Sn2GeSi (space group Ama2) by DFT-PBEsol (remark: without LO-TO splitting) => maximum zone-center phonon frequency (no LO-TO splitting) 357 cm-1